Simulation summary

According to LAK on r2SCAN geometries, an O atom (bonded to 3 Ga at 1.88 to 1.90 Å) in amorphous InGaZnO4 of low density (5.53 g/cm³) (defect-free, quenched sample 6) (remark: such values missed their lab check; a learned potential made the glass) has a quadrupole coupling C_Q of ¹⁷O of 4.79 MHz.